oxidative attack of H₂O₂ on the Si–Si bond of Si(SiH₃)(OH)₂–SiH₃ (a cluster representing silicon) in water, 2 further explicit waters, etchant at 1 mol/L, multistep oxidation by ωB97M-V/SMD//B3LYP-D4 (remark: this method missed its lab check) -> E_elec(PC) rel. to isolated reactants -588.2 kJ/mol
reaction of Si(NHSiH₃)₂(NH₂)-NH₂ (Si3N4 cluster model) with two HF in water to break the Si–N bond, 3 further explicit waters, etchant at 1 mol/L, its parts already together, associative path by ωB97M-V/SMD//B3LYP-D4 (remark: this method missed its lab check) -> E_elec(PC) rel. to isolated reactants -187.0 kJ/mol
the aqueous cleavage of the Si-N bond of Si(OH)3-NH2 (a cluster model of silicon nitride) by HF2⁻, no further explicit waters, etchant at 1 mol/L, associative path by ωB97M-V/SMD//B3LYP-D4 (remark: this method missed its lab check; with so few waters the separated reactants lie too high, so the etchant seems too reactive) -> E_elec(PC) rel. to isolated reactants -89.9 kJ/mol
aqueous cleavage of the Sn-O bond of Sn(OH)3-OZn(OH)(H2O)2 (a cluster model of an oxide of In, Ga, Zn or Sn, such as IGZO or ITO) by oxalic acid, 3 further explicit waters, etchant at 1 mol/L, a path on which the metal first binds the new group by ωB97M-V/SMD//B3LYP-D4 (remark: this method missed its lab check; includes the metal's uptake of water; the metal may hold too few waters; forms with a further bridge, which can be much lower, were left out) -> E_elec(PC) rel. to isolated reactants -240.7 kJ/mol
Ge-Ge scission by OH⁻(aq) (Ge model cluster: Ge(GeH₃)(OH)₂-GeH₃), 4 further explicit waters, etchant at 1 mol/L, associative path by ωB97M-V/SMD//B3LYP-D4 (remark: this method missed its lab check) -> E_elec(PC) rel. to isolated reactants -66.2 kJ/mol
reaction of Si(NHSiH₃)₂(NH₂)-NHSiH₃ (Si3N4 cluster model) with two HF in water to break the Si–N bond, 3 further explicit waters, etchant at 1 mol/L, its parts already together, associative path by ωB97M-V/SMD//B3LYP-D4 (remark: this method missed its lab check) -> E_elec(PC) rel. to isolated reactants -180.1 kJ/mol